Computed values

CaMgAsN3 [P2_1] was studied in DFT (PBEsol), where its formation energy per atom equals -0.6 eV atom⁻¹.
Within HISS, Mg4IrCu [I422] (at 5 GPa) is found to have a lowest zone-centre optic mode frequency (negative when imaginary) of 117.2 cm⁻¹.
Within DFT (PBEsol), Mg3CdTeS3 [R3m] (uniaxial [11-20] strain of -0.5%) is found to have a static dielectric constant of 8.
Within r2SCAN meta-GGA, Al4N3P [I-42m] (cell parameters taken from Ga4N3P) is found to have a mean nearest-neighbor separation of 2.012 angstrom and an average distance from the Al site to its 4 nearest neighbors of 2.063 angstrom.
Within r2SCAN meta-GGA, TiV3C2N2 [I4/mmm] is found to have a N(E) within ~0.2 eV of EF of 0.603 states/eV per atom.
Rb2LiIrI6 [P-3m1] was studied in MS2, where its calculated minimum vertical band gap equals 1.911 eV.
Sn5Ge4Pb3 [Cm] was studied in r2SCAN meta-GGA, where its ρ equals 6.433 g/cc, its mean nearest-neighbor separation equals 2.684 angstrom, its a-axis lattice constant equals 16.62 angstrom, its b-axis length equals 4.500 angstrom, its c lattice constant equals 10.80 angstrom and its angle between the a and c axes of the conventional cell equals 105.9 °.
ZrCu2Ga [Fm-3m] (uniaxial [111] strain of -0.75%) was studied in HSE06 hybrid DFT (remark: without LO-TO splitting), where its highest optical phonon frequency at Γ equals 217 cm⁻¹.
Within HSE06 hybrid DFT, Ga2GeSe [I-42d] (under 4 GPa) is found to have a calculated minimum vertical band gap of 1.506 eV.
NaSrGaF6 [P312] was studied in DFT (PBEsol), where its arithmetic mean of the Voigt and Reuss shear moduli equals 25.22 GPa, its Young's modulus E in the Hill approximation equals 65.98 GPa, its c11 equals 91.79 GPa, its c12 equals 46.26 GPa and its c13 equals 43.69 GPa.
AlGaN2 [P4/mmm] was studied in DFT (PBEsol), where its volume per atom equals 9 Å^3/atom.
Ba4AuGa [P4/mmm] was studied in DFT (PBEsol), where its B0 equals 17 GPa.
Within HSE06 hybrid DFT, TiB [I41/amd] is found to have a calculated bandgap of 0.0 eV. In experiments on TiB (Pnma), the band gap is 0 eV (a metal, no gap).
CsScS2 [R-3m] was studied in WC, where its direction-averaged hole mass mh (harmonic mean) equals 0.501 mₑ.
YFe2GeSi [I4mm] was studied in DFT (PBEsol), where its a-axis lattice constant equals 3.937 angstrom, its c lattice constant equals 9.644 angstrom, its ρ equals 6.693 g/cc, its mean nearest-neighbor separation equals 2.412 angstrom, its smallest first-neighbour distance of silicon equals 2.232 angstrom and its distance from silicon to the furthest atom in its first coordination sphere equals 2.232 angstrom.
Within r2SCAN+D3(BJ)-ATM, MgZn2Se3 [Imm2] is found to have a volume per atom of 24 Å^3/atom.
Sr2NH [P-3m1] was studied in r2SCAN meta-GGA, where its ρ equals 4.014 g/cc, its mean nearest-neighbor separation equals 2.636 angstrom, its a-axis lattice constant equals 3.723 angstrom, its c lattice constant equals 6.559 angstrom and its average distance from the Sr site to its 6 nearest neighbors equals 2.710 angstrom.
hcp Rh [P63/mmc] (at 8 GPa) was studied in r2SCAN meta-GGA (remark: doubtful), where its ⟨vF⟩ equals 4.058 10⁵ m/s.
Within r2SCAN meta-GGA, Ti6AgAl [P-6m2] is found to have a volume per atom of 17 Å^3/atom.
antiperovskite Sr3SnO [Pm-3m] (-1.2% biaxial strain in the (001) plane) was studied in r2SCAN meta-GGA, where its volume per atom equals 27 Å^3/atom.
Within r2SCAN meta-GGA, Cd2SnPbPAs3 [P1] is found to have a lowest zone-centre optic mode frequency (negative when imaginary) of 43.53 cm⁻¹.
Within MACE-MPA-0 (machine-learned potential), HfScAu8Zn2 [P-1] (under 4.5 GPa) (remark: without LO-TO splitting) is found to have a highest optical phonon frequency at Γ of 233 cm⁻¹.
Within DFT (PBEsol), Ba3LaY3O9 [R3] is found to have a static dielectric constant of 20.
Within PET-OMAD-S+D3(BJ) (machine-learned potential), 1T-HfSe2 (uniaxial [11-20] strain of -1.6%) is found to have an elastic strain energy of 1.818 meV per atom and an axial stress under uniaxial loading (tensile positive) of -1.628 GPa.
MgZn4O5 [I-4] was studied in DFT (PBEsol), where its electron effective mass equals 0.19 mₑ.
YAg3P [P4mm] was studied in rSCAN, where its volume per atom equals 20 Å^3/atom.
Within BEEF-vdW, BaAg2Si2 [I4/mmm] is found to have a lowest zone-centre optic mode frequency (negative when imaginary) of 71.02 cm⁻¹.
V [Im-3m] was studied in DFT (PBEsol), where its room-temperature resistivity equals 24 μΩ-cm. In the lab, it shows a resistivity of 20.2 μΩ cm (300 K).
Within DFT (PBEsol), Li4HgN2 [R-3m] is found to have a lowest zone-centre optic mode frequency (negative when imaginary) of 153.4 cm⁻¹, an average ε∞ of 6.485, an isotropic average of the lattice thermal conductivity tensor at room temperature of 5.471 W/(m K), a basal-plane (⊥ c) lattice thermal conductivity at room temperature of 4.383 W/(m K), a κL,c(300 K) of 7.645 W/(m K) and a κl,avg (300 K, no isotope scattering) of 5.533 W/(m K).
ScPtRh2 [P4/mmm] (at 10 GPa) was studied in AM05, where its N(E) within ~0.2 eV of EF equals 0.815 states/eV per atom and its ⟨vF⟩ equals 4.536 10⁵ m/s.
CuAsSe [P-3m1] was studied in DFT-LDA, where its lowest zone-centre optic mode frequency (negative when imaginary) equals 48.88 cm⁻¹.
K2PbHfTe4 [P2/m] (at 0.5 GPa) was studied in r2SCAN+rVV10, where its volume per atom equals 34 Å^3/atom.